r2SCAN run on C14 Mn₂Nb, dilute Sn dopant (remark: it replaces Nb; with a chemical potential of -0.17 eV for the replaced atom) finished: enthalpy of dissolution of the solute from its elemental form = -0.15 eV
r2SCAN run on 3R-CaSi₂ in R-3m, dilute Sn dopant (remark: it replaces Si; with a chemical potential of -0.07 eV for the replaced atom) finished: enthalpy of dissolution of the solute from its elemental form = 0.21 eV
r2SCAN run on Sn₆Mn₆Sc in P6/mmm, dilute Zn dopant (remark: it replaces Sn; with a chemical potential of -0.03 eV for the replaced atom) finished: enthalpy of dissolution of the solute from its elemental form = 0.21 eV
r2SCAN run on SrRuO3 in Pnma, dilute Si solute (remark: it replaces Ru; with a chemical potential of -1.27 eV for the replaced atom) finished: enthalpy of dissolution of the solute from its elemental form = -5.57 eV
r2SCAN run on Ti3O in P-31c, dilute Si solute (remark: it replaces Ti; with a chemical potential of -0.14 eV for the replaced atom) finished: enthalpy of dissolution of the solute from its elemental form = 0.46 eV
r2SCAN run on Cu₉Mg₂Y in P6₃/mmc, dilute Al dopant (remark: it replaces Cu; with a chemical potential of -0.1 eV for the replaced atom) finished: enthalpy of dissolution of the solute from its elemental form = -0.68 eV
r2SCAN run on W, dilute Ga dopant (remark: it replaces W) finished: enthalpy of dissolution of the solute from its elemental form = 0.72 eV, heat of solution ΔH_sol at the solubility limit = 0.83 eV, volume change = -1.3 Å³ per solute atom, strongest impurity–vacancy binding energy (vacancy on a neighbouring site) = 0.43 eV
r2SCAN run on Al₂Mo₃C in P4₁32, dilute C-site O (remark: with a chemical potential of -0.12 eV for the replaced atom) finished: enthalpy of dissolution of the solute from its elemental form = -1.67 eV
r2SCAN run on SrNiSn3 in I4mm, dilute Rh solute (remark: it replaces Ni; with a chemical potential of -0.42 eV for the replaced atom) finished: enthalpy of dissolution of the solute from its elemental form = -1.23 eV
r2SCAN run on hcp Hf in P63/mmc, dilute Bi solute (remark: it replaces Hf) finished: enthalpy of dissolution of the solute from its elemental form = -0.06 eV, heat of solution ΔH_sol at the solubility limit = 0.58 eV, volume change = 1.2 Å³ per solute atom
r2SCAN run on luberoite (Pt₅Se₄), dilute Ba dopant (remark: it replaces Se; with a chemical potential of -0.84 eV for the replaced atom) finished: enthalpy of dissolution of the solute from its elemental form = -0.60 eV
r2SCAN run on Nb₂B₃ in Cmcm, dilute S dopant (remark: it replaces Nb; with a chemical potential of -1.39 eV for the replaced atom) finished: enthalpy of dissolution of the solute from its elemental form = 2.64 eV
r2SCAN run on inverse Heusler CoFe₂Ge, dilute W dopant (remark: it replaces Ge; with a chemical potential of -0.03 eV for the replaced atom) finished: enthalpy of dissolution of the solute from its elemental form = 0.64 eV
r2SCAN run on Ga₃Ni₂Dy in P6/mmm, dilute Sn dopant (remark: it replaces Ga; with a chemical potential of -0.51 eV for the replaced atom) finished: enthalpy of dissolution of the solute from its elemental form = 0.07 eV
r2SCAN run on Mn₂Ge in P6₃/mmc, dilute Rh dopant (remark: it replaces Mn; with a chemical potential of -0.09 eV for the replaced atom) finished: enthalpy of dissolution of the solute from its elemental form = -0.93 eV
r2SCAN run on tetragonal Mo₅Si₃, dilute Nb dopant (remark: it replaces Mo; with a chemical potential of -0.31 eV for the replaced atom) finished: enthalpy of dissolution of the solute from its elemental form = -0.90 eV
r2SCAN run on orthorhombic NiTiSi, dilute Ga dopant (remark: it replaces Si; with a chemical potential of -1.8 eV for the replaced atom) finished: enthalpy of dissolution of the solute from its elemental form = -0.65 eV
r2SCAN run on RhNiP in P4/nmm, dilute Al dopant (remark: it replaces P; with a chemical potential of -1.65 eV for the replaced atom) finished: enthalpy of dissolution of the solute from its elemental form = -1.26 eV
r2SCAN run on Zr3Te in I-4, dilute Bi solute (remark: it replaces Te; with a chemical potential of -2.31 eV for the replaced atom) finished: enthalpy of dissolution of the solute from its elemental form = -1.29 eV
r2SCAN run on Zr₅SiSb₃ in P6₃/mcm, dilute As dopant (remark: it replaces Si; with a chemical potential of -1.56 eV for the replaced atom) finished: enthalpy of dissolution of the solute from its elemental form = -2.02 eV
r2SCAN run on Hf₄ScN₅ in I4/m, dilute Cu dopant (remark: it replaces Hf; with a chemical potential of -2.08 eV for the replaced atom) finished: enthalpy of dissolution of the solute from its elemental form = 1.40 eV
r2SCAN run on Co2Al9 in P21/c, dilute Bi solute (remark: it replaces Al; with a chemical potential of -0.06 eV for the replaced atom) finished: enthalpy of dissolution of the solute from its elemental form = 1.71 eV
r2SCAN run on ErPdAs in Pnma, dilute Mn solute (remark: it replaces Er; with a chemical potential of -3.15 eV for the replaced atom) finished: enthalpy of dissolution of the solute from its elemental form = -0.24 eV
r2SCAN run on Ag, dilute Sr dopant (remark: it replaces Ag) finished: enthalpy of dissolution of the solute from its elemental form = 0.21 eV, heat of solution ΔH_sol at the solubility limit = 1.30 eV, volume change = 18.0 Å³ per solute atom, strongest impurity–vacancy binding energy (vacancy on a neighbouring site) = 0.43 eV